At the r2SCAN+rVV10 level, F6FeSn (R-3) (remark: doubtful: the run may have ended in a false, metastable or unconverged electronic or spin state) shows a mean density of states in a window of roughly ±0.2 eV centred on EF of 0.639 states/eV per atom and a spin polarization around the Fermi energy of -97.80 %.
According to optB88-vdW, CN2Nb2W (Amm2) has a mean density of states in a window of roughly ±0.2 eV centred on EF of 0.181 states/eV per atom.
According to HSE12s, LaReSi2 (Cmcm) (constrained to the LaMnSi2 lattice) has a mean density of states in a window of roughly ±0.2 eV centred on EF of 0.376 states/eV per atom.
At the LDA (VWN)+SOC level, NbNi2 (Fd-3m) shows a mean density of states in a window of roughly ±0.2 eV centred on EF of 1.711 states/eV per atom.
At the r2SCAN level, Ti3PtCo2 (P4/mmm) shows a mean density of states in a window of roughly ±0.2 eV centred on EF of 0.797 states/eV per atom, a spin polarization around the Fermi energy of 39.44 % and a highest spin moment of any atom of 1.312 μB.
At the r2SCAN+rVV10 level, Au8CrZr (P4/m) shows a mean density of states in a window of roughly ±0.2 eV centred on EF of 0.373 states/eV per atom and a highest spin moment of any atom of 3.823 μB.
According to optB86b-vdW, 3R-niobium disulphide (sheared by +1.5% between the [11-20] and [0001] axes) has a mean density of states in a window of roughly ±0.2 eV centred on EF of 0.931 states/eV per atom, an average band velocity magnitude at EF of 2.260 10⁵ m/s, an energy relative to the unstrained structure of 0.138 meV atom⁻¹ and a shearing stress of 0.160 GPa.
According to r2SCAN+rVV10, HfNiSi4 (R-3m) (constrained to the TiNiSi4 lattice) (remark: doubtful: the average over energy may be far from the value at the Fermi level itself, and can even change the other way) has a mean density of states in a window of roughly ±0.2 eV centred on EF of 0.265 states/eV per atom.
According to PBEsol, Cr4Ru (I4/m) (-1% biaxial strain in the (001) plane) has a mean density of states in a window of roughly ±0.2 eV centred on EF of 1.135 states/eV per atom, an energy relative to the unstrained structure of 3.835 meV atom⁻¹ and a mean in-plane normal stress in the tension-positive convention of -5.294 GPa.
According to HISS, Ga5Mg (P-62m) (remark: doubtful) has a mean density of states in a window of roughly ±0.2 eV centred on EF of 0.356 states/eV per atom.
According to PBEsol, N3ScTi2 (Immm) has a mean density of states in a window of roughly ±0.2 eV centred on EF of 0.341 states/eV per atom, a Hill-averaged shear modulus GH of 190.3 GPa, a Hill-averaged Young's modulus of 462.2 GPa, a Drude plasma energy ħω_p averaged over directions of 6.184 eV, a direction-averaged ρλ of 8.703 10⁻¹⁶ Ω m² and a νH of 0.214.
At the optB88-vdW level, B2 MgRh (remark: doubtful: the average over energy may be far from the value at the Fermi level itself, and can even change the other way) shows a mean density of states in a window of roughly ±0.2 eV centred on EF of 0.664 states/eV per atom.